Computed values

- monoclinic ordered CsGeCl1.5Br1.5 (Cm): DFT-LDA shortest Cs nearest-neighbour distance 3.609 Å, longest Cs bond length in the first coordination shell 3.850 Å
- monoclinic Cs2PNO6 (Pm): GGA-PBEsol shortest Cs nearest-neighbour distance 2.993 Å, longest Cs bond length in the first coordination shell 3.663 Å
- monoclinic cesium strontium chloride (Cm): GGA-PBEsol shortest Cs nearest-neighbour distance 3.666 Å
- monoclinic ordered Cs0.5Rb0.5Cl4 (Pc), (100) biaxial strain, ε∥ = +1.5%, ε⊥ = 0: GGA-PBE (remark: doubtful) shortest Cs nearest-neighbour distance 3.517 Å
- monoclinic CsAuBr2Cl (Cm): GGA-PBEsol shortest Cs nearest-neighbour distance 3.775 Å, longest Cs bond length in the first coordination shell 3.880 Å